Calculated properties

LiSr2NS [P4/mmm] | r2SCAN-L | average electron effective mass: 0.28 m_0
Cu2Ge3O8 [C2/m] | PBEsol+U (remark: not the ground state) | average electron effective mass: 3.54 m_0
InBi2AsTa4O16 [P1] | GGA-PBEsol (remark: doubtful) | average electron effective mass: 2.29 m_0
Sr2CN2F2 [P-3m1] | r²SCAN | average electron effective mass: 0.61 m_0
CuGaC4PN3 [R3m] | r2SCAN+D3(BJ)-ATM (remark: doubtful) | average electron effective mass: 1.95 m_0
K2Cd2STe2 [C2/m] | TASK | average electron effective mass: 0.42 m_0
LiAlI4 [I-4] | GGA-PBEsol (remark: doubtful) | average electron effective mass: 0.81 m_0
Cd2HgSSe2 [P3m1] | r²SCAN | average electron effective mass: 0.05 m_0
HgBeS2 [Cm] | PBEsol+U | average electron effective mass: 0.18 m_0
Li2PbSe2 [P-3m1] | GGA-PBEsol | average electron effective mass: 0.23 m_0
NaHSe [I4mm] | rev-vdW-DF2 | average electron effective mass: 0.29 m_0
CaZnAsCl [R-3m] | DFT-LDA | average electron effective mass: 0.15 m_0
CsScBiH [P3m1] | r²SCAN (remark: doubtful) | average electron effective mass: 2.05 m_0
ordered Cd0.2Mg0.8O [I-4m2] | r²SCAN | average electron effective mass: 0.41 m_0
Cd2AsI [I-42d] | r²SCAN | average electron effective mass: 0.11 m_0
Al3BN2P2 [P-4m2] | TASK (remark: doubtful) | average electron effective mass: 0.36 m_0
KRbMg2As2 [P4mm] | r²SCAN | average electron effective mass: 0.17 m_0
HfSi3C4 [Amm2] | GFN1-xTB (tight binding) | average electron effective mass: 0.63 m_0
BaSiS3 [C2/m] | GGA-PBEsol (remark: doubtful) | average electron effective mass: 0.72 m_0
Hg3Se2Te [C2] | r²SCAN | average electron effective mass: 0.60 m_0
LiKMoSe4 [I-4] | GGA-PBEsol | average electron effective mass: 1.82 m_0
RbK2TaSe4 [I-42m] | N12 | average electron effective mass: 1.04 m_0
HfGeO4 [Cmmm] | mTASK | average electron effective mass: 0.38 m_0
MgIn2S4 [I-4] | GGA-PBEsol | average electron effective mass: 0.22 m_0
KCaAs [P4/nmm] | GGA-PBEsol | average electron effective mass: 0.24 m_0
NbS2F2 [P-1] | rVV10 (remark: doubtful) | average electron effective mass: 2.08 m_0
SrZnAsH [P3m1] | WC | average electron effective mass: 0.12 m_0
Ca2BiI [R-3m] | GGA-PBEsol | average electron effective mass: 0.37 m_0
SrHfV2O8 [P-3m1] | r2SCAN+D3(BJ) | average electron effective mass: 1.25 m_0
YRhTe [F-43m] | DFT-LDA | average electron effective mass: 0.17 m_0
ScSnIO6 [P312] | GGA-PBEsol (remark: doubtful) | average electron effective mass: 0.91 m_0
Mg2CdZnTe4 [I-4] | r²SCAN | average electron effective mass: 0.16 m_0